Zr3Ti2Si3 [Cmcm], -1% biaxial strain in the (100) plane by r²SCAN -> volume per atom 17.8 Å³ per atom
monoclinic Pt2SnGeSe2 [P2_1, no. 4], -3% (001) biaxial strain by HSE06 -> d_max from Pt to its first coordination shell 2.652 angstrom, εzz (z normal to the (001) plane) 1.891 %
orthorhombic La2Mn2O5 [Pbam, no. 55] by MACE-MPA-0 (machine-learned potential) (remark: doubtful: it relaxed to a cell whose proportions differ from the given one's by over 8%) -> shear modulus (VRH average) 27.74 GPa, Young's modulus (Voigt–Reuss–Hill average) 73.58 GPa, Poisson's ratio (Hill) 0.326, longitudinal sound speed in the polycrystalline material 4.376 km s⁻¹, shear sound speed (polycrystalline) 2.223 km s⁻¹, Debye temperature from elastic constants 298.3 K
monoclinic In3GaAl6As6Sb4 [C2, no. 5], -1% axial strain in the [100] direction by r²SCAN -> electron band mass 0.09 mₑ
tetragonal MgAl2GeN4 [I-42m, no. 121] by SG4 (remark: doubtful) -> mh* (harmonic average over directions) 0.700 mₑ
monoclinic TiMo2S6 [Cm, no. 8] by HSE06+D3(BJ) -> theoretical electronic band gap 0.43 eV
CoPd4In [Cmmm], on the lattice of AuPd4In by vdW-DF-cx -> DOS near EF (about ±0.2 eV) 1.097 states/eV per atom, spin polarization near the Fermi level -66.45 %, highest spin moment of any atom 1.945 μ_B
cubic MnAl [Pm-3m, no. 221], +2.4% (001) biaxial strain by PBEsol+SOC -> magnetization M 0.93 μB/atom
GaAlBi2 [Cm] by LDA (remark: doubtful: it includes the strain energy of another functional's geometry) -> relative energy vs. I-42d ordering -1.251 meV atom⁻¹
monoclinic H2HgF4 [C2/m, no. 12] by r2SCAN+D3(BJ) -> shear modulus (VRH average) 12.99 GPa, Young's modulus (Voigt–Reuss–Hill average) 34.16 GPa, Poisson's ratio (Hill) 0.315
rhombohedral PbHfS3 [R3c, no. 161] by B1WC -> theoretical electronic band gap 1.99 eV
tetragonal Al2CS [I-42d, no. 122] by HSE06 -> electron band mass 0.31 mₑ